Simulation summary

compound & case & theory & remark & result \\
\hline
OH⁻ attack on the germanium model cluster GeH(GeH3)(OH)-H in water with cleavage of the Ge–H bond & associative attack at 1 molar etchant, with 3 more water molecules included explicitly & r2SCAN-D4/SMD//B3LYP-D4 & this method missed its lab check; ωB97M-V's barriers for Ge and SiGe are far above those from measured etch rates & Gibbs energy barrier at 25 °C (largest rise from the reactants or any minimum reached first) 104.5 kJ/mol; log10 of the Eyring rate per bond in s⁻¹ (25 °C, 1 mol/L of etchant) -5.5 \\
aqueous oxidation of the Si-H bond of Si(OH)-H on an edge of a ten-atom cage cut from silicon and capped with H, as on a (100) face (a cluster model of silicon) by peracetic acid & stepwise oxidation mechanism, 3 additional explicit waters, etchant concentration 1 mol/L & PBE0-D3(BJ)/SMD//B3LYP-D4 & this method missed its lab check & Gibbs energy barrier at 25 °C (largest rise from the reactants or any minimum reached first) 82.7 kJ/mol; log10 of the Eyring rate per bond in s⁻¹ (25 °C, 1 mol/L of etchant) -1.7 \\
Ge–O bond cleavage in Ge(OH)2F-OSiH3 (a cluster model of SiGe oxide) by HCl in aqueous solution & 3 additional explicit water molecules, 1 M preassociated etchant, associative pathway & ωB97M-V/SMD//B3LYP-D4 & this method missed its lab check & Gibbs energy barrier at 25 °C (largest rise from the reactants or any minimum reached first) 26.5 kJ/mol; log10 of the Eyring rate per bond in s⁻¹ (25 °C, 1 mol/L of preassociated etchant) 8.2 \\
HF-assisted hydrolysis of the Ge–F bond of [GeF4-F]⁻ in aqueous solution & 3 added explicit waters, c(etchant) = 1 mol/L, associative path instead of the lowest path located & ωB97M-V/SMD//B3LYP-D4 & this method missed its lab check & Gibbs energy barrier at 25 °C (largest rise from the reactants or any minimum reached first) 80.7 kJ/mol \\
aqueous Si-N bond-breaking etch reaction between two HF molecules and the Si(NH2)3-NH2 cluster model of SiN_x & 3 more waters included explicitly, 1 mol dm⁻³ etchant with its components already associated, proceeds associatively, not by the lowest path found & ωB97M-V/SMD//B3LYP-D4 & this method missed its lab check; ωB97M-V's Si-N barriers are far below those from measured etch rates & Gibbs energy barrier at 25 °C (largest rise from the reactants or any minimum reached first) 40.4 kJ/mol \\
aqueous Si–C hydrolysis by H2O in SiC or SiCO modeled as a SiF3-CH2SiH3 cluster & +3 explicit H2O, pure H2O, associative, not the lowest path found & r2SCAN-D4/SMD//B3LYP-D4 & this method missed its lab check & Gibbs energy barrier at 25 °C (largest rise from the reactants or any minimum reached first) 133.7 kJ/mol \\
aqueous cleavage of the Hf-O bond of Hf(OH)3-OAl(OH)2(H2O) (a cluster model of doped or mixed HfO2) by OH⁻ & reactants plus 3 explicit H2O, etchant conc. 1 M, hydrolysis route & ωB97M-V/C-PCM//B3LYP-D4 & this method missed its lab check; the metal has fewer neighbors than in many solids, so may react far more easily than its film; the metal may hold too few waters; ωB97M-V's barriers on metals are below measured ones; forms with a further bridge, which can be much lower, were left out & Gibbs energy barrier at 25 °C (largest rise from the reactants or any minimum reached first) 51.7 kJ/mol; log10 of the Eyring rate per bond in s⁻¹ (25 °C, 1 mol/L of etchant) 3.7 \\
aqueous oxidation of the Si-Si bond of Si(OH)F-Si on an edge of a ten-atom cage cut from silicon and capped with H, as on a (100) face (a cluster model of silicon) by peracetic acid & stepwise oxidation mechanism, 3 additional explicit waters, etchant concentration 1 mol/L & r2SCAN-D4/SMD//B3LYP-D4 & this method missed its lab check & Gibbs energy barrier at 25 °C (largest rise from the reactants or any minimum reached first) 38.2 kJ/mol; log10 of the Eyring rate per bond in s⁻¹ (25 °C, 1 mol/L of etchant) 6.1 \\
the aqueous cleavage of the Ge-Si bond of Ge(OSiH3)2(SiH3)-SiH3 (a cluster model of SiGe under its native oxide) by HF & 3 further explicit waters, etchant at 1 mol/L, an alternative to the lowest path found, direct path with no adduct & r2SCAN-D4/SMD//B3LYP-D4 & this method missed its lab check; ωB97M-V's barriers for Ge and SiGe are far above those from measured etch rates & Gibbs energy barrier at 25 °C (largest rise from the reactants or any minimum reached first) 148.3 kJ/mol \\
Si-O bond breaking by HF2⁻(aq) in SiO2 modeled as a Si(OH)3-OSiH3 cluster & 2 added explicit waters, c(etchant) = 1 mol/L, associative path instead of the lowest path located & ωB97M-V/C-PCM//B3LYP-D4 & this method missed its lab check & Gibbs energy barrier at 25 °C (largest rise from the reactants or any minimum reached first) 42.7 kJ/mol \\
the aqueous cleavage of the Si-N bond of Si(CH3)2(NH2)-NHSiH3 (a cluster model of SiCN) by HF & 3 further explicit waters, etchant at 1 mol/L, an alternative to the lowest path found, associative path & PBE0-D3(BJ)/SMD//B3LYP-D4 & this method missed its lab check; ωB97M-V's Si-N barriers are far below those from measured etch rates & Gibbs energy barrier at 25 °C (largest rise from the reactants or any minimum reached first) 69.7 kJ/mol \\
Si-O bond breaking by F⁻(aq) in SiO2 modeled as a Si(OSiH3)(OH)2-OSiH3 cluster & associative attack at 1 molar etchant, with 3 more water molecules included explicitly & ωB97M-V/SMD//B3LYP-D4 & this method missed its lab check & Gibbs energy barrier at 25 °C (largest rise from the reactants or any minimum reached first) 66.3 kJ/mol; log10 of the Eyring rate per bond in s⁻¹ (25 °C, 1 mol/L of etchant) 1.2; log10 of the second-order Eyring rate constant per bond in L mol⁻¹ s⁻¹ (25 °C, dilute limit) 1.2 \\
aqueous oxidation of the Si-H bond of Si(SiH3)(NH2)(OH)-H (a cluster model of silicon with nitrogen) by HO2⁻ & stepwise oxidation mechanism, 3 additional explicit waters, etchant concentration 1 mol/L & DLPNO-CCSD(T)/CBS//B3LYP-D4 plus ωB97M-V/SMD solvation & this method missed its lab check; probably overstates the barrier, as another protonated group would leave first & Gibbs energy barrier at 25 °C (largest rise from the reactants or any minimum reached first, even off the path) 41.7 kJ/mol; log10 of the Eyring rate per bond in s⁻¹ (25 °C, 1 mol/L of etchant) 5.5 \\
Si–N bond cleavage by aqueous H2PO4⁻ in the silicon nitride cluster model Si(NHSiH3)3-NH2 & associative attack at 1 molar etchant, with 3 more water molecules included explicitly & ωB97M-V/C-PCM//B3LYP-D4 & this method missed its lab check; ωB97M-V's Si-N barriers are far below those from measured etch rates & Gibbs energy barrier at 25 °C (largest rise from the reactants or any minimum reached first) 43.6 kJ/mol; log10 of the Eyring rate per bond in s⁻¹ (25 °C, 1 mol/L of etchant) 5.1 \\
cleavage of the Si–Br bond in Si(SiH3)3–Br (a cluster model of halogen-etched silicon) by NH3 in aqueous solution & associative attack at 1 molar etchant, with 3 more water molecules included explicitly & LC-ωPBE-D3(BJ)/SMD//B3LYP-D4 & this method missed its lab check & Gibbs energy barrier at 25 °C (largest rise from the reactants or any minimum reached first) 43.6 kJ/mol; log10 of the Eyring rate per bond in s⁻¹ (25 °C, 1 mol/L of etchant) 5.2 \\
Si-O bond breaking by F⁻(aq) in SiO2 modeled as a Si(OSiH3)2Cl-OSiH3 cluster & associative attack at 1 molar etchant, with 3 more water molecules included explicitly & ωB97M-V/C-PCM//B3LYP-D4 & this method missed its lab check; a lower path may exist & Gibbs energy barrier at 25 °C (largest rise from the reactants or any minimum reached first) 98.2 kJ/mol; log10 of the Eyring rate per bond in s⁻¹ (25 °C, 1 mol/L of etchant) -4.4 \\
cleavage of the Si-N bond in Si(NH2)2F-NH2 (a Si3N4 model cluster) by aqueous F⁻ & associative attack at 1 molar etchant, with 3 more water molecules included explicitly & ωB97M-V/SMD//B3LYP-D4 & this method missed its lab check; ωB97M-V's Si-N barriers are far below those from measured etch rates & Gibbs energy barrier at 25 °C (largest rise from the reactants or any minimum reached first) 80.7 kJ/mol; log10 of the Eyring rate per bond in s⁻¹ (25 °C, 1 mol/L of etchant) -1.3 \\
aqueous cleavage of the Si-Si bond of Si(SiH3)(PH2)(OH)-SiH3 (a cluster model of silicon with phosphorus) by HF2⁻ & associative attack at 1 molar etchant, with 3 more water molecules included explicitly & ωB97M-V/SMD//B3LYP-D4 & this method missed its lab check & Gibbs energy barrier at 25 °C (largest rise from the reactants or any minimum reached first) 72.2 kJ/mol; log10 of the Eyring rate per bond in s⁻¹ (25 °C, 1 mol/L of etchant) 0.1; log10 of the second-order Eyring rate constant per bond in L mol⁻¹ s⁻¹ (25 °C, dilute limit) 0.1 \\
hydrolysis of the Si–O bond of Si(CH3)3-OSi(CH3)3 in aqueous solution & extra explicit H2O: 3, medium: pure water, mechanism: direct with no adduct & PBE0-D3(BJ)/SMD//B3LYP-D4 & this method missed its lab check & Gibbs energy barrier at 25 °C (largest rise from the reactants or any minimum reached first) 160.6 kJ/mol; log10 of the Eyring rate per bond in s⁻¹ (25 °C, in pure water) -15.3 \\
the aqueous cleavage of the Si-N bond of Si(OH)3-NHBH2 (a cluster model of SiBN) by acid hydrolysis with H3O⁺ & 3 further explicit waters, etchant at 1 mol/L, associative path & LC-ωPBE-D3(BJ)/SMD//B3LYP-D4 & this method missed its lab check; probably too high, as the hydronium must stay beside the bond; ωB97M-V's Si-N barriers are far below those from measured etch rates & Gibbs energy barrier at 25 °C (largest rise from the reactants or any minimum reached first) 95.4 kJ/mol; log10 of the Eyring rate per bond in s⁻¹ (25 °C, 1 mol/L of etchant) -3.9 \\
NH3-assisted hydrolysis of the Si–Si bond in the silicon cluster model Si(SiH3)(OH)2-SiH3 in aqueous solution & associative attack at 1 molar etchant, with 3 more water molecules included explicitly & ωB97M-V/C-PCM//B3LYP-D4 & this method missed its lab check & Gibbs energy barrier at 25 °C (largest rise from the reactants or any minimum reached first) 53.9 kJ/mol; log10 of the Eyring rate per bond in s⁻¹ (25 °C, 1 mol/L of etchant) 3.3 \\
oxidation of the Ge–Sn bond in the GeSn cluster model Ge(OH)3-SnH3 by HO2⁻ in water & stepwise oxidation mechanism, 3 additional explicit waters, etchant concentration 1 mol/L & ωB97M-V/SMD//B3LYP-D4 & this method missed its lab check & Gibbs energy barrier at 25 °C (largest rise from the reactants or any minimum reached first) 58.8 kJ/mol; log10 of the Eyring rate per bond in s⁻¹ (25 °C, 1 mol/L of etchant) 2.5; log10 of the second-order Eyring rate constant per bond in L mol⁻¹ s⁻¹ (25 °C, dilute limit) 2.5 \\
reaction SiF3-OSi(CH3)3 + HF2⁻ (aqueous Si–O cleavage, cluster model for silylated oxides or low-k films) & 3 added explicit waters, c(etchant) = 1 mol/L, associative path instead of the lowest path located & ωB97M-V/C-PCM//B3LYP-D4 & this method missed its lab check; rough, as a constrained structure stands in for a saddle & Gibbs energy barrier at 25 °C (largest rise from the reactants or any minimum reached first) 41.9 kJ/mol \\
Ge–H bond-breaking reaction between HF and the GeH(GeH3)F–H cluster model of Ge in water & associative attack at 1 molar etchant, with 3 more water molecules included explicitly & PBE0-D3(BJ)/SMD//B3LYP-D4 & this method missed its lab check; ωB97M-V's barriers for Ge and SiGe are far above those from measured etch rates & Gibbs energy barrier at 25 °C (largest rise from the reactants or any minimum reached first) 118.8 kJ/mol; log10 of the Eyring rate per bond in s⁻¹ (25 °C, 1 mol/L of etchant) -8.0 \\
oxidation of the Si–Ge bond in the SiGe cluster model Si(OH)3-GeH3 by H2O2 in aqueous solution & pathway other than the lowest located, oxidation via two or more elementary steps, 3 additional waters treated explicitly, 1 molar etchant & ωB97M-V/C-PCM//B3LYP-D4 & this method missed its lab check; ωB97M-V's barriers for Ge and SiGe are far above those from measured etch rates & Gibbs energy barrier at 25 °C (largest rise from the reactants or any minimum reached first) 93.0 kJ/mol \\
Si-O cleavage by H3PO4(aq) in SiH(SiH3)2-OH (cluster model of Si) & 3 added explicit waters, c(etchant) = 1 mol/L, associative path instead of the lowest path located & PBE0-D3(BJ)/SMD//B3LYP-D4 & this method missed its lab check; rough, as a constrained structure stands in for a saddle & Gibbs energy barrier at 25 °C (largest rise from the reactants or any minimum reached first) 57.5 kJ/mol \\
silicon oxidation by aqueous H2SO5 in the cluster approximation (Si-Si bond of Si(SiH3)F2-SiH3) & 3 further explicit waters, etchant at 1 mol/L, its parts already together, an alternative to the lowest path found, one-step oxidation & LC-ωPBE-D3(BJ)/SMD//B3LYP-D4 & this method missed its lab check; a structure keeps a stray imaginary mode & Gibbs energy barrier at 25 °C (largest rise from the reactants or any minimum reached first) 116.0 kJ/mol \\
the aqueous cleavage of the B-F bond of [B(OH)F2-F]⁻ by water & 3 further explicit waters, in pure water, dissociative path & DLPNO-CCSD(T)/CBS//B3LYP-D4 plus ωB97M-V/SMD solvation & this method missed its lab check; rough, as its top isn't a saddle & Gibbs energy barrier at 25 °C (largest rise from the reactants or any minimum reached first) 95.0 kJ/mol; log10 of the Eyring rate per bond in s⁻¹ (25 °C, in pure water) -3.8 \\
aqueous cleavage of the Si-H bond of Si(SiH3)(PH2)(OH)-H (a cluster model of silicon with phosphorus) by water & extra explicit H2O: 3, medium: pure water, mechanism: associative & LC-ωPBE-D3(BJ)/SMD//B3LYP-D4 & this method missed its lab check & Gibbs energy barrier at 25 °C (largest rise from the reactants or any minimum reached first) 99.2 kJ/mol; log10 of the Eyring rate per bond in s⁻¹ (25 °C, in pure water) -4.6 \\
the aqueous cleavage of the Si-N bond of Si(NH2)3-NHSi(OH)3 (a cluster model of silicon nitride) by HF with H3O⁺ & 3 further explicit waters, etchant at 1 mol/L, its parts already together, an alternative to the lowest path found, associative path & PBE0-D3(BJ)/SMD//B3LYP-D4 & this method missed its lab check; ωB97M-V's Si-N barriers are far below those from measured etch rates & Gibbs energy barrier at 25 °C (largest rise from the reactants or any minimum reached first) 83.5 kJ/mol \\
aqueous cleavage of the Si-O bond of Si(OH)2-O in the ring Si(OH)2O(SiH2O)4 (a cluster model of SiO2) by HF with H3O⁺ & 3 additional explicit water molecules, 1 M preassociated etchant, associative pathway & PBE0-D3(BJ)/SMD//B3LYP-D4 & this method missed its lab check & Gibbs energy barrier at 25 °C (largest rise from the reactants or any minimum reached first) 66.2 kJ/mol; log10 of the Eyring rate per bond in s⁻¹ (25 °C, 1 mol/L of preassociated etchant) 1.2 \\
the aqueous cleavage of the Ga-O bond of Ga(OH)2(H2O)-OGa(OH)2(H2O) (a cluster model of Ga2O3) by OH⁻ & 3 further explicit waters, etchant at 1 mol/L, hydrolysis & ωB97M-V/C-PCM//B3LYP-D4 & this method missed its lab check; the metal has fewer neighbors than in many solids, so may react far more easily than its film; the metal may hold too few waters; ωB97M-V's barriers on metals are below measured ones; forms with a further bridge, which can be much lower, were left out & Gibbs energy barrier at 25 °C (largest rise from the reactants or any minimum reached first) 25.5 kJ/mol; log10 of the Eyring rate per bond in s⁻¹ (25 °C, 1 mol/L of etchant) 8.3 \\